Q: What does RPBE on r²SCAN geometries give for one impact of a neutral 50 eV Ar atom on Si(100)-(2×1) surface with all dimers doubly occupied by Br (one per dimer atom) (incident at 30° from the normal, on a line that passes 1.79 Å from Br 2.1 Å above the top and 1.40 Å from Si at the top, slab at 0 K) (remark: not checked against measurements; one trajectory, not a mean)?
A: The residual energy change ΔE (relaxed slab and departed species at rest minus unperturbed slab and free projectile) is 3.19 eV.

Task: estimate the r²SCAN result for one impact of a neutral 25 eV Xe atom on fluorinated ($\bar{1}$11) facet of m-HfO$_2$ carrying 18.3 F per nm² (incident along the normal, aimed at a point 0.1 Å from the highest Hf atom, on a line that passes 0.54 Å from F 1.8 Å above the top and 0.10 Å from Hf at the top, slab at 0 K) (remark: not checked against measurements; one trajectory, not a mean).
Answer: residual energy change ΔE (relaxed slab and departed species at rest minus unperturbed slab and free projectile) 1.32 eV

Task: estimate the r²SCAN result for one impact of a neutral 50 eV Ar atom on rearranged form of amorphous Al2O3 with F (incident along the normal, aimed at a point 0.1 Å from the highest atom, which is F, on a line that passes 0.07 Å from F 1.3 Å above the top and 0.98 Å from Al at the top, slab at 0 K) (remark: not checked against measurements; one trajectory, not a mean; a learned potential made the glass).
Answer: residual energy change ΔE (relaxed slab and departed species at rest minus unperturbed slab and free projectile) 1.17 eV

Q: What does r²SCAN+rVV10 on r²SCAN geometries give for one impact of a neutral 25 eV Ar atom on HF-dosed α-quartz SiO$_2$(0001) (9.7 geminal silanols nm⁻², 2.8 HF nm⁻²) (incident along the normal, aimed at a point 0.1 Å from the highest Si atom, on a line that passes 1.57 Å from H 1.6 Å above the top and 1.78 Å from O 1.6 Å above the top, slab at 0 K) (remark: not checked against measurements; one trajectory, not a mean)?
A: The residual energy change ΔE (relaxed slab and departed species at rest minus unperturbed slab and free projectile) is 1.42 eV.